{"compound": "dissociation of Ta(NH₃)Br* into Ta(NH₃)* and Br* on N-terminated ε-TaN(101̄1)", "method": "rev-vdW-DF2", "r(Ta···Br) of the scissile bond in the transition structure [Å]": 3.08, "rigid-slab imaginary frequency at the first-order saddle point, given as a positive number [cm-1]": 44, "q_ads(TS), net Bader charge [e]": 0.57, "ZPE(TS) − ZPE(reactant state) [eV]": -0.02}
{"compound": "surface step Al(CH₃)₂Cl* + TaBr₅* → Al(CH₃)₂BrCl* + TaBr₄* on the aluminum-terminated (110) face of Al₃Ta", "method": "rev-vdW-DF2", "remark": "further bonds break past the saddle", "r(Ta···Br) of the scissile bond in the transition structure [Å]": 3.63, "aluminum-bromine distance in the activated complex (bond being formed) [Å]": 2.84, "rigid-slab imaginary frequency at the first-order saddle point, given as a positive number [cm-1]": 41, "q_ads(TS), net Bader charge [e]": -3.02, "ZPE(TS) − ZPE(reactant state) [eV]": 0.01}